Calculated properties

| compound | system | method | remark | result |
|---|---|---|---|---|
| clean Cu(100) | ordered monolayer of the thiol C12H26S (R-SH → RS* + ½ H2, R = dodecyl), 5.26 molecules per nm², 2 per cell | rev-vdW-DF2 | without the metal adatoms that real thiolates bind | tail gauche bond count 0 per cell; average number of bonds formed with the substrate 4 per molecule; mean bond length between adsorbate S and surface Cu 2.38 Å |
| hydroxylated α-Al2O3(0001), with 15.3 bridging OH per nm² | ordered monolayer of the silanetriol C18H40O3Si (O-H* + R-Si(OH)3 → O-Si(OH)2R* + H2O, R = octadecyl), 3.41 molecules per nm², 2 per cell | rev-vdW-DF2 | the silanes aren't cross-linked | tail gauche bond count 0 per cell; average number of bonds formed with the substrate 1 per molecule; mean bond length between adsorbate Si and surface O 1.66 Å |
| bare W(110) | ordered monolayer of the phosphonic acid C4H11O3P (R-PO(OH)2 → RPO3* + H2, R = butyl), 4.04 molecules per nm², 2 per cell | rev-vdW-DF2 | - | tail gauche bond count 0 per cell; average number of bonds formed with the substrate 3 per molecule; mean bond length between adsorbate O and surface W 2.06 Å |
| Si(100)-(2×1):H with one H per dimer Si | ordered monolayer of the alkene C20H40 (Si-H* + R-CH=CH2 → Si-CH2CH2R*, R = octadecyl), 3.38 molecules per nm², 2 per cell | rev-vdW-DF2 | - | tail gauche bond count 0 per cell; average number of bonds formed with the substrate 1 per molecule; mean bond length between adsorbate C and surface Si 1.92 Å |
| 4H-SiC(0001), with one OH on each top Si atom | ordered monolayer of the silanetriol C8H20O3Si (O-H* + R-Si(OH)3 → O-Si(OH)2R* + H2O, R = octyl), 3.49 molecules per nm², 2 per cell | rev-vdW-DF2 | on the hexagonally stacked one of this polytype's two terraces; the silanes aren't cross-linked | tail gauche bond count 0 per cell; average number of bonds formed with the substrate 1 per molecule; mean bond length between adsorbate Si and surface O 1.65 Å |
| bare monoclinic HfO2(001) | ordered monolayer of the amine C10H6F17N (R-NH2 → RNH2*, R = 1H,1H,2H,2H-perfluorodecyl), 3.79 molecules per nm², 1 per cell | rev-vdW-DF2 | - | tail gauche bond count 1 per cell; average number of bonds formed with the substrate 1 per molecule; N–Hf adsorption bond length (N of the molecule, Hf of the surface) 2.34 Å |
| bare Mo(110) | ordered monolayer of the alkyne C12H5F17 (R-C≡CH → RCC* + ½ H2, R = 1H,1H,2H,2H-perfluorodecyl), 2.86 molecules per nm², 1 per cell | rev-vdW-DF2 | - | tail gauche bond count 0 per cell; average number of bonds formed with the substrate 6 per molecule; mean bond length between adsorbate C and surface Mo 2.21 Å |
| unfunctionalized Cu2O(111) | ordered monolayer of the alcohol C4H10O (R-OH → RO* + H*, R = butyl, H* on a surface anion), 4.84 molecules per nm², 3 per cell | rev-vdW-DF2 | a non-stoichiometric surface may be more stable; not every molecule is bonded to the surface; protons moved, so the layer isn't quite the equation's product; includes a rearrangement of the surface | tail gauche bond count 0 per cell; average number of bonds formed with the substrate 0.67 per molecule; mean bond length between adsorbate O and surface Cu 1.94 Å |